Within BEEF-vdW, a Zr substitutional on Nb (Zr_Nb) in Nb2V3Rh (No. 194) (1 out of 12) is found to have a density of electronic states g(E) within roughly 0.4 eV on either side of the Fermi level of 1.119 states/eV per atom.

A neutral O vacancy (Vac_O) (site 1 of 2) in Mo2VO6 (No. 136) (36 atoms per supercell, pure elements as reference) was studied in GAM (remark: doubtful: it includes the strain energy of another functional's geometry), where its formation energy equals 4.15 eV.